With PBE0-D3(BJ)//ωB97X-D3(BJ), we obtain for the gas-phase dissociation CoBr2 → CoBr + Br (remark: not checked against measurements) a bond cleavage energy at 0 K of 3.64 eV. With CCSD(T)//ωB97X-D3(BJ), we obtain for the gas-phase dissociation EtCOMe → CH3CHC(O)CH3 + H (parent molecule: 2-butanone) (remark: not checked against measurements) a bond cleavage energy at 0 K of 3.88 eV. With PBE0-D3(BJ)//ωB97X-D3(BJ), we obtain for the removal of one fluorine atom from an isolated ZnFBr molecule to leave ZnBr (remark: not checked against measurements) a bond cleavage energy at 0 K of 4.95 eV. Calculations on vapor-phase YBr2(NH2) splitting into neutral YBr2 and NH2 fragments with r2SCAN-D4//ωB97X-D3(BJ) (remark: not checked against measurements) yield a bond cleavage energy at 0 K of 4.22 eV.